Task: estimate the N12 result for ordered Cr6Al0.5Ga0.5Ge [Fm-3] (remark: doubtful: it includes the strain energy of another functional's geometry).
Answer: E_mix (ref. Cr6GaGe and Cr6AlGe, both Pm-3) -0.769 meV per atom

Q: What does DFT (r2SCAN) give for a neutral Hf vacancy (next to 2 B and 3 N) in Hf4BN2 [Cmcm] (calculated in a cell of 42 atoms)?
A: The mean radial shift ⟨Δr⟩ of the defect's first neighbours (negative if inward) is 0.138 Å and the max. displacement of host atoms is 0.262 Å.

Task: estimate the DFT (r2SCAN) result for CdMg2ZnS4 [C2].
Answer: unit-cell edge length a 7.971 Å, cell parameter along the b axis 11.30 Å, c lattice constant 5.636 Å, crystallographic density Dx 3.280 g/cm³, mean nearest-neighbour distance 2.398 Å and average distance d_avg from Mg to the 4 nearest atoms 2.443 Å

Q: What does DFT-LDA give for Y2Fe3RuAs2P2 [C2] (remark: doubtful: it includes the strain energy of another functional's geometry)?
A: The enthalpy of formation is -0.92 eV per atom.